According to r²SCAN+rVV10, LiBiSe2 (space group C2/c, monoclinic) has a bulk elastic modulus of 40 GPa.
At the DFT (r2SCAN) level, Ag7MnTiV7O8F32 (space group P1, triclinic) (remark: the magnetic order is undecided) shows a maximum local moment m_max of 4.06 μB, a saturation magnetization of 0.08 T and a lowest energy among non-FM spin configurations, referenced to FM of 0.0 meV per magnetic atom.
At the DFT (r2SCAN) level, NiZrTe2 (space group P3m1, trigonal) shows a crystal density of 6.25 g/cm3 and a cohesive energy (E_coh) of 4.59 eV per atom.
According to DFT (r2SCAN), ScHf2ZrC2N2 (space group P21/m, monoclinic) has a crystal density of 9.32 g/cm3, an E_hull (compound itself excluded from the hull) of 18 meV atom⁻¹, a cohesive energy (E_coh) of 7.52 eV per atom and a density of states at the Fermi level of 0.15 per eV per atom.
According to r²SCAN+rVV10, CaMgSnS4 (space group Pnma) has an atomic volume of 24.1 Å^3/atom.
At the r²SCAN+rVV10 level, a neutral tellurium vacancy defect in Sr3Ca4Cd4Sb4Te5 (space group R-3m, rhombohedral) (μ_Te at the Te-rich limit) shows a defect formation enthalpy ΔHf of 4.63 eV.
According to DFT (r2SCAN), Hf5Re3Hg3 (space group I4mm) has an E_hull (compound itself excluded from the hull) of 31 meV atom⁻¹ and a density of states at the Fermi level of 0.41 per eV per atom.
At the DFT (r2SCAN) level, the (0001) surface of CaZrTeO6 (space group P312) (another cut) (remark: may be polar) shows a surface energy γ of 1.83 J m-2.
Measurements on SnO2 (P42/mnm) find an ionisation energy of 7.9 eV. According to DFT (r2SCAN), cubic SnO2(111) (space group Pa-3, cubic) has an ionization energy of 8.02 eV.
According to r²SCAN+U, Hf2TaV3O14 (space group R-3, rhombohedral) has an E_f of -2.92 eV per atom.
According to DFT (r2SCAN), Zr3O3N2(101) (space group C2/c, monoclinic) has a surface energy γ of 1.06 J m-2.
At the DFT (r2SCAN) level, Ti19Ge2S36 (space group P-3m1, trigonal) shows a shear modulus G of 32 GPa and a tensile modulus of 75 GPa.
At the G₀W₀@r²SCAN (with r²SCAN's spin-orbit coupling added) level, As2Te2S (space group R-3m, rhombohedral) shows a computed minimum direct band gap (G0W0+SOC) of 0.78 eV and a computed ΔEg (direct minus fundamental, SOC-corrected G0W0) of 0.04 eV.
According to r²SCAN+rVV10, KBaPdTaO6 (space group P63mc, hexagonal) has an E_f of -2.36 eV per atom.
At the DFT (r2SCAN) level, Zr2N2Po (space group P21/m) shows a shear modulus G of 33 GPa and a tensile modulus of 88 GPa.
According to DFT (r2SCAN), PdAg3 (space group Cmmm, orthorhombic) has an E_f of -0.06 eV per atom.
According to hybrid DFT (HSE06), CuZn5S5Br (space group Pmc21, orthorhombic) has a computed band-gap energy of 2.14 eV.
At the hybrid DFT (HSE06) level, ThSiSeS3 (space group C2) shows a computed band-gap energy of 2.66 eV.
At the a fit to the RPA's screening (on r²SCAN's bands) level, HgZn6O7 (space group R3, rhombohedral) shows a reciprocal screening length of 1.33 Å⁻¹.
At the DFT (r2SCAN) level, CaCdTeO5 (space group C2, monoclinic) shows a crystal density of 5.73 g/cm3, an E_hull (compound itself excluded from the hull) of 23 meV atom⁻¹ and a cohesive energy (E_coh) of 4.26 eV per atom.
At the HSEsol level, LiAgF4 (space group I-4, tetragonal) shows a total magnetic moment per atom of 0.00 Bohr magnetons per atom.
At the hybrid DFT (HSE06) level, Na8CaZnW2N8 (space group C2, monoclinic) shows a total magnetic moment per atom of 0.00 Bohr magnetons per atom.
At the DFT (r2SCAN) level, the (11-28) surface of Ba2Sr2CuAsS3 (space group P63/mmc) shows a surface energy γ of 0.76 J m-2.
According to HSE06+D3, B17PN18 (space group P3m1, trigonal) has a total magnetic moment per atom of 0.00 Bohr magnetons per atom.
At the PBEsol, for its lowest face level, Ca3N2 (space group P-1) shows a surface energy of 0.18 J m-2 and a WF of 2.22 eV.
According to DFT (r2SCAN), CsZr18Se4S12(001) (space group Cmm2, orthorhombic) has a surface energy γ of 0.25 J m-2.
At the DFT (r2SCAN) level, MgGa2Te4 (space group I-4, tetragonal) shows an ε∞ (r2SCAN) of 7.58.
At the DFT (r2SCAN) level, Ti4GaN2(023) (space group Cmcm, orthorhombic) shows an electron work function of 3.59 eV.
At the DFT (r2SCAN) level, VNi14Si (space group Pmmm, orthorhombic) shows a maximum local moment m_max of 0.83 μB, a saturation magnetization of 0.51 T, an unsigned degree of spin polarisation at EF of 69 % and a lowest energy among non-FM spin configurations, referenced to FM of 31 meV per magnetic atom.
At the r²SCAN+rVV10 level, AgAuSe2 (space group C2/m, monoclinic) shows a total magnetic moment per atom of 0.00 Bohr magnetons per atom.
According to r²SCAN+rVV10, LaInSe(111) (space group P4/nmm, tetragonal) has an electron work function of 3.14 eV.
According to DFT (r2SCAN), Zr32Au14C16PS (space group P21/m) has an E_f of -0.83 eV per atom.